First-principles data

Formula; Space group; System; Functional; Remark; Result
RhCu; P6_3/mmc; -; r²SCAN+rVV10; doubtful; "near-EF spin polarization -43.61 %; maximum site-projected spin moment 0.424 μ_B"
CaCu5-type LaNi5; -; -; WC; doubtful: the smearing may have much effect on the result; "near-EF spin polarization -7.67 %; maximum site-projected spin moment 0.176 μ_B"
MnFe2Co2; Fmmm; (001) in-plane biaxial strain of +2.25%; PBEsol; -; "near-EF spin polarization 4.93 %; maximum site-projected spin moment 2.435 μ_B; average in-plane stress (σxx + σyy)/2 (tensile > 0) 6.958 GPa"
CaLaMn2O6; Fm-3m; -; PBEsol; doubtful; near-EF spin polarization 24.09 %
Fe2Co3Ag3; P4mm; +0.75% [001] uniaxial strain; PBEsol; doubtful; near-EF spin polarization -51.25 %
SrCaMn2Bi4; P4mm; +2.4% [100] uniaxial strain; PBEsol; not the ground state; "near-EF spin polarization -23.33 %; maximum site-projected spin moment 3.653 μ_B; ΔE vs. the undeformed cell 2.686 meV atom⁻¹; axial stress under uniaxial loading (tensile positive) 1.385 GPa"
Cr4VN5; R-3m; -; PBEsol; -; near-EF spin polarization 45.06 %
Cs2NaCoF6; Fm-3m; -0.5% [111] uniaxial strain; PBE; -; "near-EF spin polarization -100 %; maximum site-projected spin moment 3.009 μ_B"
beta-H2CoO2; -; +1.6% biaxial strain parallel to (0001), zero out-of-plane strain; r²SCAN+rVV10; -; "near-EF spin polarization -100 %; maximum site-projected spin moment 2.709 μ_B; ΔE vs. the undeformed cell 2.358 meV atom⁻¹; average in-plane stress (σxx + σyy)/2 (tensile > 0) 3.183 GPa"
VS2; -; freestanding sheet; r²SCAN; -; near-EF spin polarization -11.21 %
VAlO3; R32; (0001) in-plane biaxial strain of +0.5%; AM05; -; "near-EF spin polarization 99.98 %; maximum site-projected spin moment 1.825 μ_B"
PbNdV2O5; P4/mmm; -; r²SCAN+rVV10; -; "near-EF spin polarization 81.41 %; maximum site-projected spin moment 2.795 μ_B"